Calculated properties

ordered Cd₀.₂Hg₀.₂Zn₀.₆Te (R3m) | PET-OMAD-S (machine-learned potential) (remark: without LO-TO splitting) | maximum zone-center phonon frequency (no LO-TO splitting) 193 cm⁻¹
WNb₂HfO₁₀ (P4mm) | PBEsol (remark: without LO-TO splitting) | maximum zone-center phonon frequency (no LO-TO splitting) 992 cm⁻¹